* Zn4Al3 [P63/m]: HSE06 (remark: doubtful: it includes the strain energy of another functional's geometry) E_f 0.09 eV atom⁻¹
* titanium palladium antimonide (Ti6PdSb) [Pm-3], substitutional Co on the Pd site, 1 out of 4: PBEsol (remark: doubtful: the average over energy may be far from the value at the Fermi level itself, and can even change the other way) near-Fermi-level density of states (DOS, window half-width ≈ 0.4 eV) 1.168 states/eV per atom
* L10 NiFe [P4/mmm], substitutional Mn on the Fe site, 1 out of 16: SevenNet-l3i5 (machine-learned potential) energy of substitution 0.12 eV
* Hf2S2SeTe [Pm]: PET-OMat-S+D3(BJ) (machine-learned potential) bulk modulus 34 GPa
* FrRbO4 [C2/m], (010) surface, 6.4 Å film: PBEsol γ_surf 0.24 J m-2
* Ta5Nb2MoC8 [C2/m], Sc substituting for Ta (site 1 of 4), 1 in 10: PBEsol (remark: doubtful) energy of substitution -0.83 eV
* niobium bromide (Nb3Br8), substitutional Hf on the Nb site in a sheet, 1 out of 9: HSE06 (remark: doubtful) vacuum work function 4.47 eV
* Ga8P7As [R3], substitutional Sn on the P site (site 3 of 3), 1 out of 14: PBEsol calculated E_gap (HOMO-LUMO) 0.000 eV
* CdHg4SSe4 [Imm2], (010) surface, 8.6 Å film: r²SCAN VBM depth below vacuum 5.65 eV
* TiCoNi2Si2 [P21/m]: LDA near-Fermi-level density of states (DOS, window half-width ≈ 0.4 eV) 0.681 states/eV per atom
* Ba2InO3F [P4/nmm], (100) face, 4.2 Å thick film: sX-LDA electron affinity 2.51 eV
* Pb5S4Te [Immm], (001) face, 10.6 Å thick film: HSE06 VBM depth below vacuum 4.46 eV
* intermetallic Ca5Mg4Al [P4/mmm]: r²SCAN E_f -0.11 eV atom⁻¹
* Na2Li2V4Se5S3 [Cm]: PBEsol E_f -1.03 eV atom⁻¹
* RbMnP [P4/nmm], neutral H interstitial, 24-atom cell: PBEsol displacement d_max of the most displaced host atom 0.118 Å
* BaCaAl4Se4Te4 [C222]: HSE06 mean atomic volume 30.9 Å^3/atom
* alpha-WP2, substitutional Sn on the W site, 1 out of 12: optB88-vdW near-Fermi-level density of states (DOS, window half-width ≈ 0.4 eV) 0.360 states/eV per atom
* Y3TiFe8 [Cm], Ni substituting for Fe (site 2 of 4), 1 in 24: r²SCAN (remark: doubtful) energy of substitution -0.80 eV
* W3MoSe3Te5 [P3m1], Sb substituting for W (next to 6 Se), 1 in 9: r2SCAN+rVV10 lattice parameter a 3.512 Å, c-axis lattice parameter 27.39 Å, average distance from the dopant site to its 6 nearest neighbors 2.780 Å, relative change in volume per atom 2.984 %
* nickel indium telluride (NiIn2Te4) [C2]: PET-OMat-S (machine-learned potential) mean atomic volume 33.0 Å^3/atom
* intermetallic FeIr7 [Fm-3m], neutral vacant Ir site (site 1 of 3), 32 atoms/cell: PBEsol mean radial displacement of the defect's first coordination shell (positive outward) -0.022 Å, displacement d_max of the most displaced host atom 0.048 Å
* intermetallic Ru3Ga2Al [Cmmm]: PET-OMat-S (machine-learned potential) E_f -0.38 eV atom⁻¹
* Ge5Si7 [Pm], neutral Si vacancy (site 3 of 7), 24-atom cell: HSE06 calculated E_gap (HOMO-LUMO) 0.000 eV
* intermetallic ZrNb2Mo2 [Cmcm], (001) face, 9.3 Å thick film: r2SCAN+rVV10 vacuum work function 4.59 eV
* intermetallic HfTiFeIr [F-43m], neutral Hf on the Ir site, 32 atoms/cell: r²SCAN (remark: doubtful) near-Fermi-level density of states (DOS, window half-width ≈ 0.4 eV) 0.599 states/eV per atom, near-E_F spin polarization 27.18 %, largest on-site spin moment 2.033 Bohr magnetons
* Sn3GeO5 [P21], neutral Sn vacancy (site 3 of 3), 36-atom cell, from the pure elements: r²SCAN defect formation enthalpy ΔH_f 2.06 eV
* intermetallic Ti2NbAl9 [Immm], neutral vacant Ti site, 36 atoms/cell: r²SCAN (remark: doubtful: the average over energy may be far from the value at the Fermi level itself, and can even change the other way) near-Fermi-level density of states (DOS, window half-width ≈ 0.4 eV) 0.340 states/eV per atom
* Sn3As2S6 [P-3]: HSE06 calculated energy gap 0.93 eV
* intermetallic CrAl3, slab cut parallel to the (0001) plane, thickness ~9 Å, Ga replacing the outermost Al atoms: MS0 (remark: doubtful) vacuum work function 4.33 eV
* barium strontium oxide (Ba2SrO3) [Fddd], substitutional Cl on the O site (site 1 of 2), 1 out of 12: PBEsol energy of substitution 1.97 eV
* tetragonal Pt3Al [P4/mbm], substitutional Bi on the Al site, 1 out of 8: PBEsol near-Fermi-level density of states (DOS, window half-width ≈ 0.4 eV) 0.520 states/eV per atom
* titanium iron phosphide (TiFeP) [P-62m], (10-10) face, 10.2 Å thick film: PBEsol average nearest-neighbor distance ⟨d_NN⟩ 2.337 Å, z_max − z_min of the slab's atomic positions 9.140 Å, shortest interatomic distance 2.233 Å